First-principles data

crystal	space group	case	functional	result
Nb5Ga2Sb	I4/mcm	-	DFT (r2SCAN)	calculated band gap E_g 0.00 eV
CdI2-type silicon disulfide	-	fluorine interstitial defect (F_i)	the study of a defect (r2SCAN+rVV10, against HSE06's band edges)	defect formation energy E_f (E_F at midgap, most favorable chemical potentials) 2.05 eV; midgap interstitial formation energy E_form relative to the elemental phase -1.71 eV
rock-salt indium monoselenide	Fm-3m, No. 225	-	r2SCAN+rVV10	shear modulus μ 15 GPa; elastic modulus (E) 42 GPa
Ag2BiCuO4(-111)	P1, No. 1	-	DFT (r2SCAN)	surface energy γ 0.57 J/m^2